formula  system  functional  remark  result
Ge on Ga's site with added H near the interface of amorphous Al2O3 on amorphous InGaZnO4  2.2 Å into the amorphous InGaZnO4 from interface 1  r2SCAN  one site in one model; not checked against measurements  energy change on passivation, atoms exchanged with H2 molecules, Fermi level at midgap of amorphous InGaZnO4 (negative if exothermic) -1.63 eV
O on As's site with added H near the interface of Al2O3 on As-terminated In0.5Ga0.5As(001)  4.4 Å into the In0.5Ga0.5As from interface 1, the upper As-terminated (001) face of In0.5Ga0.5As against Al2O3  HSE06  one site in one model; its depth differs with its charge; not checked against measurements  energy change upon passivation, with atoms supplied by or released as H2 molecules and the Fermi energy at the center of the In0.5Ga0.5As bandgap (negative when exothermic) -0.21 eV
Si DB (Ge, O and Si back bonds) + H near the interface of HfO2/SiO2 with Si0.5Ge0.5(001) pseudomorphic to Si  distance into Si0.5Ge0.5 from interface 1: 0.6 Å (upper (001) face of Si0.5Ge0.5, SiO2 overlayer)  HISS  one site in one model; a lower structure may be missing; the same calculation in HSE06 missed its lab check  energy change upon passivation, with atoms supplied by or released as H2 molecules and the Fermi energy at the center of the Si0.5Ge0.5 bandgap (negative when exothermic) -1.34 eV
defect complex of an oxygen vacancy and an added hydrogen atom near the a-Al2O3/a-InGa3Zn2O8 heterointerface  z = 1.1 Å into amorphous InGa3Zn2O8, with z = 0 at interface 1  r2SCAN  one site in one model; a lower structure may be missing; the passivant doesn't stay bonded at the defect; includes a wider rearrangement of the stack; an unsure charge correction; not checked against measurements  energy change on passivation, atoms exchanged with H2 molecules, Fermi level at midgap of amorphous InGa3Zn2O8 (negative if exothermic) -1.70 eV
an N dangling bond (backed by two Si) with added H near the interface of SiO2 on Si3N4  0.4 Å into the amorphous Si3N4 from interface 1  r2SCAN  one site in one model; a lower structure may be missing; not checked against measurements  energy change on passivation, atoms exchanged with H2 molecules, Fermi level at midgap of amorphous Si3N4 (negative if exothermic) -1.07 eV
Sn_Ga-H complex near the a-HfO2/a-InGa3Zn2O8 interface  z = 6.3 Å into amorphous InGa3Zn2O8, with z = 0 at interface 1  HISS  one site in one model; not checked against measurements  energy change on passivation, atoms exchanged with H2 molecules, Fermi level at midgap of amorphous InGa3Zn2O8 (negative if exothermic) -1.89 eV
dangling bond on twofold Si-coordinated N with H added near the Si3N4/Si(001) interface  z = 3.4 Å into amorphous Si3N4, with z = 0 at interface 1  HSE06  one site in one model; a lower structure may be missing; not checked against measurements  reaction energy ΔE for passivation with a reservoir of H2 molecules (Fermi level in the middle of the silicon band gap, negative when exothermic) -1.39 eV
Si_In-H complex near the a-Al2O3/a-In3GaZn2O8 interface  z = 2.3 Å into amorphous In3GaZn2O8, with z = 0 at interface 1  HISS  one site in one model; includes a wider rearrangement of the stack; not checked against measurements  energy change on passivation, atoms exchanged with H2 molecules, Fermi level at midgap of amorphous In3GaZn2O8 (negative if exothermic) -2.31 eV
O vacancy with 2 added H atoms near the amorphous Al2O3/bixbyite In2O3(001) interface  z = 0.1 Å into amorphous Al2O3, with z = 0 at interface 1  HISS  one site in one model; a nearby site is lower; a lower state of another sort isn't counted; a lower structure may be missing; the passivant doesn't stay bonded at the defect; the defect moves or rebonds away from this site; includes a wider rearrangement of the stack; an unsure charge correction; not checked against measurements  passivation reaction energy Er w.r.t. molecular H2, with the Fermi level midway between the VBM and CBM of In2O3 in the bixbyite structure (negative values exothermic) -4.51 eV
Si dangling bond (backed by two Si and one Ge) with added H near the interface of SiO2 on Si0.75Ge0.25(110) strained to Si  z = 0.9 Å into Si0.75Ge0.25, with z = 0 at interface 2  HISS  one site in one model; a lower structure may be missing; the same calculation in HSE06 missed its lab check  energy change upon passivation, with atoms supplied by or released as H2 molecules and the Fermi energy at the center of the Si0.75Ge0.25 bandgap (negative when exothermic) -1.12 eV
Al_Ga+H near the a-SiO2/a-InGaZnO4 interface (model 2)  z = 2.3 Å into amorphous InGaZnO4, with z = 0 at interface 1  r2SCAN  one site in one model; not checked against measurements  energy change on passivation, atoms exchanged with H2 molecules, Fermi level at midgap of amorphous InGaZnO4 (negative if exothermic) -1.49 eV
an O vacancy with added H near the interface of amorphous HfO2 on amorphous InGaZn4O7  2.7 Å into the amorphous InGaZn4O7 from interface 1  HISS  one site in one model; includes a wider rearrangement of the stack; a lower structure may be missing; the passivant doesn't stay bonded at the defect; not checked against measurements  energy change on passivation, atoms exchanged with H2 molecules, Fermi level at midgap of amorphous InGaZn4O7 (negative if exothermic) -1.73 eV
near-interfacial V_O (H added) in HfO2/Si(001)  0.3 Å into the amorphous HfO2 from interface 1, the upper (001) face of Si against HfO2  HISS  one site in one model; the defect moves or rebonds away from this site; a nearby site is lower; the passivant doesn't stay bonded at the defect; includes a wider rearrangement of the stack; not checked against measurements  reaction energy ΔE for passivation with a reservoir of H2 molecules (Fermi level in the middle of the silicon band gap, negative when exothermic) -1.12 eV
N on C's site with added H near the interface of SiO2 on 4H-SiC(11-20)  2.4 Å from interface 1, 4H-SiC side  HISS  one site in one model; the passivant doesn't stay bonded at the defect; not checked against measurements  passivation reaction energy referenced to H2 molecules, with the Fermi level at midgap of 4H-SiC (negative = exothermic) -0.79 eV
In on Si's site with added H near the interface of HfO2/SiO2 on Si0.75Ge0.25(001) strained to Si  distance into Si0.75Ge0.25 from interface 1: 3.0 Å (upper (001) face of Si0.75Ge0.25, SiO2 overlayer)  r2SCAN  one site in one model; not checked against measurements  energy change upon passivation, with atoms supplied by or released as H2 molecules and the Fermi energy at the center of the Si0.75Ge0.25 bandgap (negative when exothermic) 0.44 eV
defect complex of an oxygen vacancy and an added hydrogen atom near the a-Al2O3/a-InGaZn4O7 heterointerface  z = 1.9 Å into amorphous Al2O3, with z = 0 at interface 1  HSE06  one site in one model; a lower structure may be missing; the passivant doesn't stay bonded at the defect; not checked against measurements  energy change on passivation, atoms exchanged with H2 molecules, Fermi level at midgap of amorphous InGaZn4O7 (negative if exothermic) -1.40 eV
regular silicon-silicon bond with extra hydrogen close to the interface between SiO2 and Si(001) (model 2)  1.9 Å from interface 1 on the Si side  HSE06  one site in one model; not checked against measurements  reaction energy ΔE for passivation with a reservoir of H2 molecules (Fermi level in the middle of the silicon band gap, negative when exothermic) 0.70 eV
dangling bond on a Si atom back-bonded to three Si atoms, with H added, near the interface between Si2N2O and Si(001)  1.0 Å from interface 2 on the Si side  HSE06  one site in one model; a lower structure may be missing; this method missed its lab check  reaction energy ΔE for passivation with a reservoir of H2 molecules (Fermi level in the middle of the silicon band gap, negative when exothermic) -1.02 eV
Hf_In-H complex near the a-HfO2/a-In2O3 interface  z = 3.0 Å into amorphous In2O3, with z = 0 at interface 1  HSE06  one site in one model; includes a wider rearrangement of the stack; not checked against measurements  energy change on passivation, atoms exchanged with H2 molecules, Fermi level at midgap of amorphous In2O3 (negative if exothermic) -2.63 eV
Si dangling bond (backed by two Si and one O) with added H near the interface of HfO2/nitrided SiO2 on Si(001)  0.4 Å deep in Si, interface 1, top SiO2/Si(001) interface  r2SCAN  one site in one model; a lower structure may be missing; the same calculation in HSE06 missed its lab check  reaction energy ΔE for passivation with a reservoir of H2 molecules (Fermi level in the middle of the silicon band gap, negative when exothermic) -1.31 eV
Ga dangling bond (backed by two As and one O) with added H near the interface of Al2O3 on Ga-terminated GaAs(001)  0.5 Å into GaAs from its cation-terminated (001) underside, which forms interface 2 with Al2O3  r2SCAN  one site in one model; a lower structure may be missing; not checked against measurements  energy change upon passivation, with atoms supplied by or released as H2 molecules and the Fermi energy at the center of the GaAs bandgap (negative when exothermic) -0.82 eV
Si on In's site with added H near the interface of amorphous HfO2 on amorphous In3GaZn2O8  3.3 Å into the amorphous In3GaZn2O8 from interface 1  r2SCAN  one site in one model; not checked against measurements  energy change on passivation, atoms exchanged with H2 molecules, Fermi level at midgap of amorphous In3GaZn2O8 (negative if exothermic) -1.26 eV